Formula, Space group, System, Functional, Remark, Result
PdAu6In2, #12, "(100) surface, 8.9 Å film", PBEsol, -, calculated band gap 0.00 eV
FeCo3, R-3m, "neutral Co vacancy (next to 12 Co), 36-atom cell, Fe-rich", PBEsol, -, defect formation energy 2.18 eV
WRh2, #62, -, r2SCAN, -, density of states within about 0.4 eV of the Fermi level 0.540 states/eV per atom
Mo2Ir3Rh3, P-6m2, "Pt substituting for Ir, 1 in 9", rMS-RPBEl, doubtful: it includes the strain energy of another functional's geometry, substitution energy 0.15 eV
CaScSe2, #129, -, PET-MAD-S 1.6 (machine-learned potential), -, bulk modulus 62 GPa
Pt2Co5Cu, #65, -, EAM (force field), -, volume 11.9 Å³/atom
Sc2NiAg, P4/mmm, "(110) surface, 4.5 Å film", LDA, doubtful: it includes the strain energy of another functional's geometry, surface energy 1.33 J/m2
Zr2TiGa2, #127, "(101) surface, 8.3 Å film", r2SCAN, -, calculated band gap 0.00 eV
Mg5Ag4Zn, P4/mmm, -, PET-OMat-S (machine-learned potential), -, bulk modulus 60 GPa
Zr4CSb2As, #164, "(11-20) surface, 5.4 Å film", r2SCAN, -, work function 3.99 eV
In3GaAl4N8, P3m1, "neutral N vacancy (site 4 of 8), 48-atom cell, from the pure elements", r²SCAN+rVV10, -, defect formation energy 1.13 eV
BaMgLaBiO5, Imm2, -, CAM-B3LYP, doubtful: it includes the strain energy of another functional's geometry, energy of mixing from BaMgLa2O5 and BaMgBi2O5 in the Immm structure -8.021 meV/atom
CoFe, #187, -, r2SCAN, -, lattice constant a 2.472 Å; lattice constant c 4.319 Å
TiRu2IrCo4, #12, "Fe incorporated on the Co sublattice (FeCo) (site 1 of 3), 1 in 16", HISS, -, spin polarisation near the Fermi level 15.66 %; largest spin moment on one atom 3.095 μB
CrCuAl, #129, -, PBEsol, -, density of states within about 0.4 eV of the Fermi level 0.472 states/eV per atom
NbMo4Pt2Cu, #115, "Ag incorporated on the Cu sublattice (AgCu), 1 in 4", r2SCAN, -, density of states within about 0.4 eV of the Fermi level 0.731 states/eV per atom